Simulation summary

HfS2 (P-3m1) with Nb on 4.17% of the Hf sites (6.2×10²⁰ cm⁻³) (bulk layered crystal, periodic array of neutral dopants, at the undoped r2SCAN+rVV10 lattice, site symmetry 2/m, no spin-orbit coupling) was studied in LAK on r2SCAN+rVV10 geometries (remark: not checked against measurements; another form is close in energy, and other methods may prefer it), where its computed average energy of the lowest majority-spin Nb d gap state above the VB edge equals 0.75 eV, its computed bottom of the lowest majority-spin Nb d level in the gap (above the valence band edge) equals 0.70 eV, its computed E_top of the lowest majority-spin Nb d gap level, E − E_VBM equals 0.78 eV, its percentage occupation of the lowest majority-spin Nb d-derived level in the band gap equals 100 % and its share on Nb of the lowest majority-spin Nb d level in the gap equals 62 %.